{"formula": "Ru(EtCp)2 adsorbed on amorphous Al2O3 with 7.2 F per nm²", "case": "coverage 0.45 per nm², intact", "xc": "r²SCAN+rVV10", "remark": "one small patch, and a learned potential made the glass; the surface is metastable, as it has a lower form", "deformation energy of the surface [eV]": 0.55, "deformation energy of the adsorbate [eV]": 0.12, "interaction energy of the deformed adsorbate and surface [eV]": -1.94, "nonlocal dispersion term of the adsorption energy [eV]": -0.52}
{"formula": "InMe3 adsorbed on α-cristobalite SiO2(101) with 4.9 Si-H per nm²", "case": "coverage 0.61 per nm², intact", "xc": "r²SCAN+rVV10", "deformation energy of the surface [eV]": 0.03, "deformation energy of the adsorbate [eV]": 0.03, "interaction energy of the deformed adsorbate and surface [eV]": -0.62, "nonlocal dispersion term of the adsorption energy [eV]": -0.31}